Compound  Space group  Case  Functional  Remark  Energy ħω_pl of the lowest plasma resonance (highest-conductivity or mean polarisation) [eV]
Be5Si3  Cmcm  wavelength: 633, thickness: 10  r²SCAN, for the best-conducting or the mean polarisation  above a zero of ε1 at 0.78 eV that is too damped to count  17.93
La8BiSe7  Fm-3m  -  r²SCAN, for the best-conducting or the mean polarisation  above a zero of ε1 at 1.81 eV that is too damped to count  11.14